Simulation summary

La2Pt4ZnGa3 [#115] by r²SCAN => interband imaginary permittivity ε″ at 0.5 eV 77, interband imaginary permittivity ε″ at 0.75 eV 53, interband imaginary permittivity ε″ at 1 eV 35, interband imaginary permittivity ε″ at 1.25 eV 25, interband imaginary permittivity ε″ at 1.5 eV 19, interband imaginary permittivity ε″ at 2 eV 13
ErAl [#57] by r²SCAN => interband imaginary permittivity ε″ at 3 eV 12, interband imaginary permittivity ε″ at 5 eV 7.9
Ba2Rh5Ga4 [#69] by r²SCAN => interband imaginary permittivity ε″ at 0.5 eV 83, interband imaginary permittivity ε″ at 0.75 eV 38, interband imaginary permittivity ε″ at 1 eV 27, interband imaginary permittivity ε″ at 1.25 eV 27, interband imaginary permittivity ε″ at 1.5 eV 19, interband imaginary permittivity ε″ at 2 eV 14
Sr2IrZn2 [C2/m] by r²SCAN => interband imaginary permittivity ε″ at 3 eV 9.5, interband imaginary permittivity ε″ at 5 eV 3.0
WNi2Rh [#119] by r²SCAN => interband imaginary permittivity ε″ at 0.5 eV 36, interband imaginary permittivity ε″ at 0.75 eV 37, interband imaginary permittivity ε″ at 1 eV 35, interband imaginary permittivity ε″ at 1.25 eV 37, interband imaginary permittivity ε″ at 1.5 eV 37, interband imaginary permittivity ε″ at 2 eV 35
Sc2ZrRh3Ge3 [#38] by r²SCAN => interband imaginary permittivity ε″ at 0.5 eV 25, interband imaginary permittivity ε″ at 0.75 eV 21, interband imaginary permittivity ε″ at 1 eV 23, interband imaginary permittivity ε″ at 1.25 eV 25, interband imaginary permittivity ε″ at 1.5 eV 21, interband imaginary permittivity ε″ at 2 eV 15
CaCu5-type SrCu5 by r²SCAN => interband imaginary permittivity ε″ at 3 eV 7.2, interband imaginary permittivity ε″ at 5 eV 4.4
Hf3PdZn2 [#99] by r²SCAN => interband imaginary permittivity ε″ at 0.5 eV 32, interband imaginary permittivity ε″ at 0.75 eV 41, interband imaginary permittivity ε″ at 1 eV 32, interband imaginary permittivity ε″ at 1.25 eV 23, interband imaginary permittivity ε″ at 1.5 eV 25, interband imaginary permittivity ε″ at 2 eV 23